First-principles data

According to r2SCAN, Si: the Si(001) surface with 1 B, 1 P and 1 H added, and 1 Si removed, structure c95707 has an energy from the start of -0.25 eV. At the r²SCAN+D4 level, 3R-GaSe shows a net moment of 0.00 μB/atom. At the HSE06 level, CaB₂C₂ (space group I4/mcm) shows a calculated band gap of 0.98 eV. According to r²SCAN+rVV10, Li4TiS4 (space group I-4) (no spin) has a density of 1.90 g/cm³ and a cohesive energy of 4.08 eV/atom. At the r²SCAN+rVV10 level, indium incorporated on the tin sublattice in ThSnSe₃ (space group Pnma) shows a room-temperature width of the emission band of 0.36 eV and a defect's Huang-Rhys factor of 29.1. According to VASP (PBEsol with hybrid band edges), Si grown at 720 °C and doped with B to 10^18 cm⁻³ has a log10 of the holes per cm³ of 17.95, a log10 of the solubility per cm³ of 18.83 and a supersaturation of -0.276 eV. According to HSE06, Tl₂Ge₂SiO₅ (space group C2) has a volume of 19.6 Å³/atom. At the r2SCAN level, the neutral silicon vacancy in ScSiS₃ (space group R3̄) shows a change of the net moment by a vacancy of 2 μB. According to PBEsol, Nd6Cu16Al7 (space group Fm-3m) (compare: mixture) (remark: 4f levels left out) has a volume in PBEsol of 16.42 Å³ per atom and a formation energy in PBEsol of -0.308 eV per atom. According to r²SCAN+rVV10, TlBO₃ (space group Pnma) has a net moment of 0.00 μB/atom. According to r2SCAN, SrScB₃O₇ (space group Cmme) has an energy of formation of -3.04 eV/atom. At the TASK level, CsZnCl₃ (space group P6₃/mmc) shows a calculated excess of the least direct gap over the band gap in TASK of 0.07 eV. According to r2SCAN, BiZr2F11 (space group Ibam) has a volume of 15.2 Å³/atom. According to an independent-particle absorption spectrum with spin-orbit coupling (PBE, with HSE06's shift), KZnSb (space group P6̄m2) (gap: HSE06, wavelength: 589, thickness: 500) has a calculated height of the onset of absorption above the band gap with spin-orbit coupling of 0.19 eV, a spread of the onset of absorption between polarisations with spin-orbit coupling of 1.54 eV, an absorption coefficient at 589 nm with spin-orbit coupling of 14.61 per μm, a limiting solar efficiency of a film 500 nm thick with spin-orbit coupling of 26.3 %, a refractive index at 589 nm with spin-orbit coupling of 3.28 and a birefringence at 589 nm with spin-orbit coupling of 1.275. At the r2SCAN level, CoB (space group Pnma) shows an energy of formation of -0.29 eV/atom. According to r2SCAN, Pt₃Sb (space group Pm3̄m) has an energy of formation of -0.09 eV/atom. According to HSE06, CaPbCl₆ (space group P312) has a calculated band gap of 2.73 eV. According to r²SCAN+rVV10, LaB₂N₃ (space group C222₁) has a net moment of 0.00 μB/atom. At the r2SCAN level, YRuGe(001) (space group P4/nmm) shows a surface energy of 0.73 J/m2. According to r2SCAN, Ir3In3B (space group P-62m) has a density of 13.17 g/cm³, an energy above competing phases of -16 meV/atom, a cohesive energy of 5.27 eV/atom and a states at Fermi level of 0.27 per eV per atom. At the HSE06 level, Li₃TaTe₄ (space group P4̄3m) shows a calculated band gap of 2.43 eV. At the r2SCAN level, Ba₃Ir₂Ga(112̄0) (space group P3̄1m) shows a surface energy of 0.48 J/m2. At the r2SCAN level, YBiO₂Br₂ (space group Pmma) shows a density of 6.31 g/cm³, an energy above competing phases of 10 meV/atom and a cohesive energy of 4.67 eV/atom. At the PBE level, LaIrAl (space group Pnma) shows a density of 9.35 g/cm³, an energy above competing phases of -56 meV/atom, a cohesive energy of 5.82 eV/atom and a states at Fermi level of 0.66 per eV per atom.